β-trisilicon tetranitride, pair made of oxygen incorporated on the nitrogen sublattice and a hydrogen interstitial defect, N site, CN = 3 (Si), d_avg = 1.74 Å, M = 0 μB (q = -2), 1 μB (q = -3), metastable at q = -2 / r²SCAN (remark: it has rearranged away from the named sites; one charge is never the lowest (negative U); the pair isn't bound at some charges; such values missed their lab check) / E_rel (q = -2, from the q = -3 geometry) 1.22 eV / mean number of phonons emitted (Huang–Rhys factor) on relaxing in charge state -2 from the charge -3 geometry 26 / effective vibrational energy ħΩ of the charge -2 state along the -2/-3 configuration coordinate 42 meV / effective vibrational energy ħΩ of the charge -3 state along the -2/-3 configuration coordinate 40 meV / emission FWHM at 0 K for hole capture in charge state -3 0.57 eV
uncovered (111) face of palladium, C atom (in CH3; bonded to 3 H, and to Pd of the surface; one of 2 alike) of reacted GaMe3 (split into CH3Ga (on Pd) and 2 × CH3 (on Pd)), at a coverage of 0.95/nm² / r2SCAN+rVV10 (remark: other products may be lower) / bond distance R(C–H) 1.09 Å / d(C–Pd_surf) 2.03 Å / height above the topmost non-hydrogen atom of the adsorbate-free surface 2.2 Å
O vacancy near the interface of orthorhombic Hf0.5Zr0.5O2(100) on amorphous Al2O3, 3.4 Å into the amorphous Al2O3 from interface 1, at a site bonded to 3 Al, Fermi level at the VBM of orthorhombic Hf0.5Zr0.5O2, against O2 molecules / HSE06 (remark: one site in one model; the defect moves or rebonds away from this site; a lower structure may be missing; not checked against measurements) / ΔEf, charge state +2 -3.38 eV
gas-phase ligand exchange between Ta(CH3)3Cl2 and SiCl(CH3)3 to form Ta(CH3)2Cl3 and Si(CH3)4 / ωB97M-V//ωB97X-D3(BJ) (remark: not checked against measurements) / enthalpy of the singlet transition state relative to the separated reactants at 298 K 158.2 kJ mol⁻¹
HBr-adsorbed hydroxylated m-ZrO2 (001) surface, 7.5 bridging OH groups/nm², coverage 0.93 × 10¹⁴ cm⁻², molecular state / r2SCAN+rVV10 (remark: at best metastable, as a reacted form is lower in r2SCAN+rVV10) / Bader net charge on the adsorbed molecule or its fragments -0.04 e / adsorbate-induced shift of the vacuum level 0.38 eV
interstitial H in amorphous In-Ga-Zn oxide (In:Ga:Zn = 2:2:1), 168-atom sample no. 4 / HISS + transition-state theory with r2SCAN prefactors (remark: a learned potential made the glass; the activation energy is too high, to judge by measurements) / log10 of the pre-exponential factor of the diffusion coefficient in cm²/s, q = +1, from 100 to 400 °C -1.7
surface step SiCH3* + H* → CH4* + Si* over Si-terminated Mo5Si3(110) / harmonic transition-state theory on RPBE//rev-vdW-DF2 (remark: a lower path, on which other bonds change too, may exist) / log10 k_fwd (s⁻¹ per site, unit coverages) at 200 °C -13.9 / log10 k_fwd (s⁻¹ per site, unit coverages) at 300 °C -9.1 / log10 k_fwd (s⁻¹ per site, unit coverages) at 400 °C -5.8 / base-10 logarithm of the per-site reverse rate constant in s⁻¹ at 300 °C and unit coverages -5.9
a-HfO2 with each replaced O exchanged for 2 Cl, 0.8 per nm², starting from the bare surface, recoil ejection of HfCl from the surface, 20.46 eV recoil along the outward surface normal applied to HfCl as a unit, bridging ligands included, 5 Hf-O and 1 Cl-Hf surface bonds, Hf 1.50 Å beneath the topmost atom, 1.19 nm² supercell, T = 0 K, single MD trajectory / r2SCAN molecular dynamics (remark: a learned potential made the glass) / change in potential energy ΔU at t = 13.7 fs 1.91 eV / change in potential energy ΔU at t = 25.08 fs 3.62 eV / change in potential energy ΔU at t = 39.47 fs 5.70 eV / change in potential energy ΔU at t = 53.89 fs 7.01 eV / change in potential energy ΔU at t = 69.73 fs 8.60 eV / change in potential energy ΔU at t = 89.2 fs 9.98 eV
amorphous HfO2 on monolayer WSe2, O atom (bonded to 1 Hf at 1.78 Å; 0.0 Å from the defect's centre; 1.0 Å into the amorphous HfO2 from the interface) at an O dangling bond (backed by one Hf) (charge -1; 1.0 Å into the amorphous HfO2 from the interface) in a stack / r2SCAN ΔSCF on HSE06+D3(BJ) geometries (remark: atoms' shifts narrowly missed their lab check; one small model of the interface) / O 1s BE shift (reference: mean peak position inside the amorphous HfO2, defect absent) -2.75 eV
niobium diboride (NbB2) (P6/mmm), vacancy-assisted calcium migration, replacing niobium, with a niobium-site vacancy as its partner / r²SCAN (remark: this method missed its lab check; the ideal crystal is unstable in this method) / activation energy of diffusion at a fixed vacancy concentration 6.13 eV
uncovered (111) face of iridium, O atom (in O3Ru; bonded to Ru, and to Ir of the surface; one of 2 alike) of the adsorbed product of the step RuO4 → RuO3* + O*, at a coverage of 0.98/nm² / PBEsol ΔSCF on r2SCAN+rVV10 geometries (remark: its lab check passed, but had no case like this; the product may have lower forms) / O 1s binding energy (referenced to the Fermi level, calibrated to one measured line) 530.00 eV
clean TiO2-terminated (001) surface of tetragonal SrTiO3, etch step CCl4(g) → CCl3 (on 2 Ti) + Cl (on 1 Ti), where the CCl3 is held only through its Cl, with no bond from its C to the surface (CCl4 breaking its C-Cl bond), in-plane supercell area: 1.21 nm2 / rev-vdW-DF2//r2SCAN+rVV10 (remark: not checked against measurements; a spin crossing wasn't calculated; the saddle may be that of another motion) / activation energy from the adsorbed state 1.00 eV / TS energy relative to separated reactants 0.45 eV / barrier height for the reverse reaction 0.05 eV / effective barrier, defined as the largest rise from any state to a later state 1.00 eV
diamond-cubic Ge (Fd-3m), N on Ge's site next to N on Ge's site, at the measured lattice, charge 0, D3d symmetry / HSE06 (remark: the cell may be too small) / average N–Ge bond length (3 bonds) for the second of the defect's two N atoms (64-site supercell, single k-point) 1.931 Å / ⟨d(N–Ge)⟩ over 3 Ge neighbors of one of the two N in the defect (64-site cell, single k-point) 1.931 Å
wet-etch reaction in which aqueous F⁻ breaks the Si-Si bond of silicon modeled as a Si(SiH3)F2-SiH3 cluster, 1 M etchant, 6 more waters treated explicitly, associative channel / ωB97M-V/C-PCM//B3LYP-D4 (remark: this method missed its lab check) / Gibbs free energy barrier at 25 °C (largest rise from the reactants or any preceding minimum, including off-path minima) 66.6 kJ mol⁻¹ / log10(k_Eyring/s⁻¹) per bond at 25 °C with 1 mol/L etchant 1.1
AlOs (Pm-3m), silver incorporated on the aluminum sublattice, Δμi ≤ 0 and vacancy E_f ≥ 0 as the only bounds on the rich limits, no limits from other compounds / PBEsol on r2SCAN geometries (remark: not checked against measurements) / defect formation energy of dissolved Ag, Os-rich chemical potentials, bulk Ag reference 2.60 eV / defect formation energy of dissolved Ag, Al-rich chemical potentials, bulk Ag reference 3.30 eV
amorphous Si2N2O surface with 1.7 NH2/nm², 3.4 OH/nm² and 3.4 NH/nm², etch step (*NH)(*O)SiF2 + HF(g) → (*NH)SiF3 + *OH (HF breaking the Si-O back bond, with a neighbouring group of the surface as the proton's relay; once the site has reacted with 1 HF), at the Si coordinated before reaction to two F (1.58, 1.60 Å), one O (1.62 Å) and one N (1.68 Å), the 1.62 Å bond breaking, 1.18 nm² cell / transition-state theory on rev-vdW-DF2//r2SCAN+rVV10 (remark: r2SCAN+rVV10 missed its lab check on barriers; a higher saddle may lie on the way; its edge-sharing tetrahedra may be unusually reactive; one patch of a glass that a learned potential made; one site of one small amorphous model; the surface is metastable, as it has a lower form) / decadic logarithm of the barrier-crossing frequency per vacant site in s⁻¹ from the gas at 1 Torr and 250 °C 0.4 / decadic logarithm of the barrier-crossing frequency per vacant site in s⁻¹ from the gas at 1 Torr and 600 °C 0.9 / log10 of the elementary-step rate constant in s⁻¹ from the adsorbed state at T = 25 °C -6.6 / log10 of the elementary-step rate constant in s⁻¹ from the adsorbed state at T = 250 °C 1.4 / log10 of the elementary-step rate constant in s⁻¹ from the adsorbed state at T = 600 °C 5.7
amorphous indium gallium oxide with an atomic In:Ga ratio of 1:5, O atom (bonded to 1 In and 2 Ga; to 1 In and 3 Ga without the defect; 2.70 Å from the defect) at an O vacancy holding two H (charge 0; as two H on metals; the missing O was bonded to 3 Ga; nearest metals Ga at 2.0 Å, Ga at 2.1 Å, Ga at 2.5 Å, Ga at 3.4 Å and In at 3.5 Å) / LAK on r2SCAN geometries (remark: such values missed their lab check; a learned potential made the glass) / nuclear quadrupole coupling constant C_Q of ¹⁷O 5.73 MHz
a shorted capacitor of wurtzite Ga0.67Sc0.33N (0001) between Re(0001) electrodes, 8 cation planes thick, ordered alloy with zigzag chains of the rarer cation, hcp Re strained to fit the film, single domain, planes counted from the interface that the polarization points away from / r2SCAN+rVV10 (remark: not checked against measurements; an interface reacted) / DOS(EF) of cation plane 1 0.066 per eV per cation / DOS(EF) of cation plane 2 0.0060 per eV per cation / DOS(EF) of cation plane 3 0.00076 per eV per cation / DOS(EF) of cation plane 4 0.00018 per eV per cation / DOS(EF) of cation plane 5 0.00043 per eV per cation / DOS(EF) of cation plane 6 0.0030 per eV per cation
antipolar orthorhombic (Pbca) HfO2 with Sc on 12.5% of the cation sites and compensating vacancies on 3.12% of the O sites, clamped to the polar phase's (001) plane at -2% biaxial strain, in its own lowest orientation, one quasi-random Hf28Sc4O62 cell / r²SCAN (remark: not checked against measurements) / shortest axis of the pseudocubic unit cell 4.940 Å / pseudocubic lattice parameter bpc, with apc ≤ bpc ≤ cpc 5.116 Å / longest pseudocubic lattice parameter 5.237 Å
ZrO2 (polar orthorhombic Pca2₁) doped with Mg on 6.25% of the cation sublattice and charge-balanced by vacancies on 3.12% of O sites, film orientation (001), biaxial strain 0%, one Zr30Mg2O62 SQS, switching path: uniform, polar ↔ spacer layer swap / PBEsol (remark: not checked against measurements; the polar phase is strongly distorted) / polarization switching barrier 30.2 meV per formula unit / E_reversed − E_initial (dopants fixed in place) 26.8 meV per formula unit / c-axis spontaneous polarization, half the polarization change on switching 43.1 μC/cm2
silanol-terminated SiO2(101) in the α-cristobalite structure, αOH = 4.9 OH/nm² (single silanols only), reaction O-Mn(C5H5)* + NH3 → O-Mn(NH2)* + CpH (co-reactant's ligand exchange; following O-H* + MnCp2 → O-Mn(C5H5)* + CpH; the grafted Mn is bonded to one O and one OH of the surface), 1.63 nm² simulation cell / r2SCAN+rVV10 (remark: this method missed its lab check on barriers; the reference surface isn't in its lowest form) / activation energy from the adsorbed state 1.31 eV / transition state energy with respect to the isolated reactants 0.31 eV / backward barrier from the adsorbed products 0.50 eV / maximum uphill energy along the full pathway through desorption, from any state to any later one 1.50 eV
zincblende Si0.5Ge0.5, pair made of phosphorus incorporated on the germanium sublattice and a missing silicon atom, chemically ordered alloy, total spin moment of 2 μ_B in the -1 charge state and 1 μ_B in the -2 charge state / DD-r2SCAN (remark: the spin is unsure; such values missed their lab check) / vertical emission energy for radiative electron capture at charge state -1 0.09 eV / optical ionization energy (vertical) for electron detrapping from charge -2 0.39 eV / vertical luminescence energy for valence-band hole capture, initial defect charge -2 0.70 eV / vertical optical transition energy for hole ionization at q = -1 1.01 eV
cubic yttrium sesquioxide (Ia-3), phosphorus interstitial defect, minimum-energy geometry along the jump path / PBEsol (remark: a rival form or path lies close; not checked against measurements) / defect relaxation volume in charge state -1 at EF = E_VBM 15.8 Å³ / trace of the relaxation volume tensor for q = -1, EF at the CBM 11.7 Å³
splitting of surface-bound SiH3Cl into adsorbed SiH3 and one chlorine adatom on the silicon-terminated (10-12) face of TaSi2 precovered with 6.5 iodine atoms per square nanometer, periodic surface cell of 1.53 square nanometres / r2SCAN+rVV10//rev-vdW-DF2 (remark: the same calculation in rev-vdW-DF2 missed its lab check on clean surfaces' barriers; the surface itself rearranges; an adsorbed state may be short-lived; the barrier may be far too high, as the path may not begin at the reactant's lowest pose; the search may have missed a lower arrangement of the layer) / forward barrier Ea,fwd, referenced to the adsorbed reactant 1.83 eV